Calculated properties

r2SCAN predicts that a neutral Pd vacancy defect in rubidium palladium copper fluoride RbPdCuF5 (space group #74) (32-atom host supercell) has a mean outward shift of the defect site's first shell of neighbours of 0.176 Å and a largest shift of a host atom of 1.065 Å.
r2SCAN gives a neutral Sn antisite on the Pd site in Sc-Pd-Ni-Sn compound Sc3Pd2NiSn3 (space group #189) (27-atom host supercell) a mean outward shift of the defect site's first shell of neighbours of 0.128 Å and a largest shift of a host atom of 0.372 Å.
r2SCAN gives a neutral Sr-on-Bi antisite in Sr2Sc2Bi2S (space group I4/mmm) (35-atom cell) a mean outward shift of the defect site's first shell of neighbours of 0.212 Å and a largest shift of a host atom of 0.472 Å.
HSE06 predicts that a neutral C vacancy defect (site 2 of 6) in TiSi2C3 (space group #8) (48-atom host supercell) has a mean outward shift of the defect site's first shell of neighbours of -0.053 Å and a largest shift of a host atom of 0.400 Å.
r2SCAN gives a neutral Ca vacancy defect in calcium magnesium phosphide CaMgP (space group #139) (30-atom host supercell) a mean outward shift of the defect site's first shell of neighbours of 0.007 Å and a largest shift of a host atom of 0.132 Å.
r2SCAN predicts that a neutral Ag-on-In antisite in Ni4AgIn (space group F-43m) (24-atom cell) (remark: doubtful) has a mean outward shift of the defect site's first shell of neighbours of -0.006 Å and a largest shift of a host atom of 0.054 Å.
r2SCAN predicts that a neutral In antisite on the Zr site in Zr-Au-In compound Zr4Au3In (space group #123) (32-atom host supercell) has a mean outward shift of the defect site's first shell of neighbours of 0.021 Å and a largest shift of a host atom of 0.127 Å.
r2SCAN predicts that a neutral Mo antisite on the Ir site in Mo-Ir-Rh compound Mo2Ir3Rh3 (space group #187) (24-atom host supercell) has a mean outward shift of the defect site's first shell of neighbours of -0.004 Å and a largest shift of a host atom of 0.024 Å.
r2SCAN predicts that a neutral Hf vacancy in Sr4HfO6 (space group R-3c) (44-atom cell) has a mean outward shift of the defect site's first shell of neighbours of 0.190 Å and a largest shift of a host atom of 0.232 Å.
r2SCAN gives a neutral Mo vacancy defect (site 1 of 4) in Ta-Mo compound TaMo15 (space group #221) (32-atom host supercell) a mean outward shift of the defect site's first shell of neighbours of -0.017 Å and a largest shift of a host atom of 0.028 Å.
r2SCAN predicts that a neutral As vacancy in BaCuAs (space group P63/mmc) (24-atom cell) has a mean outward shift of the defect site's first shell of neighbours of 0.335 Å and a largest shift of a host atom of 0.335 Å.
r2SCAN predicts that a neutral P vacancy defect in La3P2S (space group #164) (54-atom host supercell) has a mean outward shift of the defect site's first shell of neighbours of 0.077 Å and a largest shift of a host atom of 0.080 Å.
r2SCAN gives a neutral W antisite on the Hf site (site 2 of 3) in hafnium titanium tungsten carbide Hf3Ti2W3C4 (space group #156) (48-atom host supercell) a mean outward shift of the defect site's first shell of neighbours of -0.061 Å.
r2SCAN predicts that a neutral Mo vacancy defect (site 1 of 7) in Ti-Mo compound Ti3Mo13 (space group #38) (32-atom host supercell) has a mean outward shift of the defect site's first shell of neighbours of -0.029 Å and a largest shift of a host atom of 0.060 Å.
r2SCAN gives a neutral Zr vacancy (8-fold site) in Zr5Sn3N (space group P63/mcm) (36-atom cell) a mean outward shift of the defect site's first shell of neighbours of -0.092 Å and a largest shift of a host atom of 0.102 Å.
r2SCAN gives a neutral Ge vacancy defect in hafnium iron germanide HfFeGe (space group #129) (24-atom host supercell) a mean outward shift of the defect site's first shell of neighbours of -0.281 Å and a largest shift of a host atom of 0.459 Å.
r2SCAN gives a neutral Sn antisite on the Ir site (5-fold site) in Ca-Ir-Sn compound CaIr2Sn2 (space group #129) (30-atom host supercell) a mean outward shift of the defect site's first shell of neighbours of 0.205 Å and a largest shift of a host atom of 0.803 Å.
r2SCAN predicts that a neutral Sr vacancy defect in strontium nickel tin germanide SrNiSn2Ge (space group #107) (25-atom host supercell) has a mean outward shift of the defect site's first shell of neighbours of -0.054 Å and a largest shift of a host atom of 0.141 Å.
r2SCAN gives a neutral B vacancy defect (site 1 of 3) in barium yttrium boride BaYB12 (space group #123) (28-atom host supercell) a mean outward shift of the defect site's first shell of neighbours of 0.085 Å and a largest shift of a host atom of 0.233 Å.
r2SCAN gives a neutral Pd vacancy defect (14-fold site) in Y-Pd-Cu compound YPd8Cu4 (space group #12) (26-atom host supercell) a mean outward shift of the defect site's first shell of neighbours of -0.012 Å and a largest shift of a host atom of 0.196 Å.
PBEsol gives a neutral Fe-on-Ni antisite (site 5 of 5) in Fe3PtNi8 (space group P2/m) (24-atom cell) a mean outward shift of the defect site's first shell of neighbours of 0.003 Å and a largest shift of a host atom of 0.009 Å.
r2SCAN predicts that a neutral H vacancy defect in Ca2NH (space group #166) (28-atom host supercell) has a mean outward shift of the defect site's first shell of neighbours of 0.025 Å and a largest shift of a host atom of 0.029 Å.
r2SCAN gives a neutral O vacancy defect (site 2 of 5) in tantalum vanadium oxide TaVO5 (space group #26) (28-atom host supercell) a mean outward shift of the defect site's first shell of neighbours of 0.103 Å and a largest shift of a host atom of 0.518 Å.
r2SCAN predicts that a neutral Mg vacancy defect (next to 4 Pd) in Mg-Pd-Sn compound Mg4Pd2Sn5 (space group #10) (33-atom host supercell) has a mean outward shift of the defect site's first shell of neighbours of -0.028 Å and a largest shift of a host atom of 0.163 Å.
r2SCAN gives a neutral S vacancy defect (next to 4 Cd) in Cd7HgS2Se6 (space group #156) (32-atom host supercell) a mean outward shift of the defect site's first shell of neighbours of -0.315 Å and a largest shift of a host atom of 0.773 Å.
r2SCAN gives a neutral Co antisite on the Fe site (next to 4 B, 1 Co, 7 Fe and 3 Mn) in manganese iron cobalt boride MnFe6CoB4 (space group #35) (36-atom host supercell) a mean outward shift of the defect site's first shell of neighbours of -0.003 Å and a largest shift of a host atom of 0.033 Å.
r2SCAN gives a neutral Cu vacancy defect (site 3 of 3) in Ru-Cu-Al compound RuCu3Al6 (space group #156) (40-atom host supercell) a mean outward shift of the defect site's first shell of neighbours of -0.026 Å and a largest shift of a host atom of 0.158 Å.
PBEsol gives a neutral Sb vacancy (5-fold site) in Ba2Pd4AuSb3 (space group P-4m2) (30-atom cell) a mean outward shift of the defect site's first shell of neighbours of 0.151 Å and a largest shift of a host atom of 0.564 Å.
HSE06 gives a neutral O vacancy (next to 5 Mg and 1 V) in Mg6VZnO8 (space group P4/mmm) (32-atom cell) a mean outward shift of the defect site's first shell of neighbours of -0.003 Å and a largest shift of a host atom of 0.100 Å.
r2SCAN gives a neutral Ga vacancy in GaAl2Sb3 (space group P2) (24-atom cell) a mean outward shift of the defect site's first shell of neighbours of -0.092 Å and a largest shift of a host atom of 0.177 Å.
PBEsol predicts that a neutral Se antisite on the Ge site (site 1 of 4) in SnGe4Se3Te2 (space group #1) (30-atom host supercell) has a mean outward shift of the defect site's first shell of neighbours of 0.083 Å and a largest shift of a host atom of 0.269 Å.
r2SCAN predicts that a neutral Sb-on-As antisite in Y8SbAs3Te4 (space group R-3m) (32-atom cell) has a mean outward shift of the defect site's first shell of neighbours of 0.120 Å and a largest shift of a host atom of 0.124 Å.